Simulation summary

* loss of one H atom from adsorbed CCHCHCHCHC to the Pt(111) surface, leaving CCHCHCHCC* and H*: r2SCAN+rVV10//rev-vdW-DF2 (remark: not checked against measurements) ΔE_rxn (species adsorbed separately) 0.18 eV
* the reaction Al(N(CH3)2)* + H* → Al* + HN(CH3)2* on Al/Cu-terminated θ-CuAl2(101): RPBE//rev-vdW-DF2 (remark: this method puts whole depositions too far uphill) ΔE_rxn (species adsorbed separately) 0.06 eV
* elementary step *N2H4 → 2 *NH2 on Rh(211) in the presence of 9.4 preadsorbed NH species per nm², 1.07 nm² of surface per periodic cell: optB88-vdW//rev-vdW-DF2 (remark: not checked against measurements) ΔE_rxn (species adsorbed separately) -1.36 eV
* elementary step CHCCHCC* + * → CHCC* + CHC* on Al-terminated NiAl(100): RPBE//rev-vdW-DF2 (remark: not checked against measurements) ΔE_rxn (species adsorbed separately) 0.13 eV
* scission of Si3H8* into SiH3SiH2* and SiH3* on Si-terminated TiSi2 (111) in the C54 structure, precovered with 5.9 I atoms per nm², 1.36 nm² of surface per periodic cell: rev-vdW-DF2 (remark: not checked against measurements; it may split as it lands; the layer rearranges into a higher form than its reference, and a lower one may exist; the surface itself rearranges; the layer has a lower arrangement that the search missed) ΔE_rxn (species adsorbed separately) -0.32 eV
* (110) surface of ZnF2, ligand transfer F* + SnCl4 → Cl* + SnFCl3, which hands Cl to a top Zn atom (originally bonded to 5 F), simulation cell with a 1.65 nm² cross-section parallel to the surface: RPBE//r2SCAN+rVV10 (remark: not checked against measurements; the product has a lower form) reaction energy from the separated reactants to the separated products 0.68 eV, ΔE_des of the gaseous product 0.15 eV
* amorphous InGaZnO4, reaction Zn-O + HBr → Zn-Br + H-O of one molecule with one Zn-O bond, mean over 3 typical bonds: r2SCAN+rVV10 (remark: this method missed its lab check on reaction energies; a learned potential made the glass; the search is unsure in glasses with a metal; at some sites the attacked bond doesn't fully break; at some sites it includes a lasting rearrangement of the glass) energy of the product minus that of the free molecule plus the empty glass 1.00 eV
* the reaction RuO3* → RuO2* + O* on Al/Ru-terminated RuAl(110): optB88-vdW//rev-vdW-DF2 (remark: this method puts whole depositions too far uphill) ΔE_rxn (species adsorbed separately) -0.73 eV
* the reaction Al(CH3CH(CH2)CH3)Br2* → AlBr2* + CH3CH(CH2)CH3* on Al-terminated D023-ZrAl3(110): optB88-vdW//rev-vdW-DF2 (remark: this method puts whole depositions too far uphill) ΔE_rxn (species adsorbed separately) 0.27 eV
* glassy Si4O5N2, reaction Si-O + H2 → Si-H + H-O of one molecule with one Si-O bond, averaged over 3 representative bonds: r2SCAN on r2SCAN+rVV10 geometries (remark: the same calculation in r2SCAN+rVV10 missed its lab check on reaction energies; a learned potential made the glass; at some sites the attacked bond doesn't fully break) energy of the product minus that of the free molecule plus the empty glass 2.15 eV
* the reaction NH2NH* → NH2N* + H* on Ir(100): rev-vdW-DF2 (remark: not checked against measurements) ΔE_rxn (species adsorbed separately) -0.11 eV
* elementary step SiH* → H* + Si* on F/Ru(0001) (F precoverage 11.8 nm⁻²), 1.02 nm² of surface per periodic cell: rev-vdW-DF2 (remark: not checked against measurements; an adsorbed state may be short-lived) ΔE_rxn (species adsorbed separately) 0.10 eV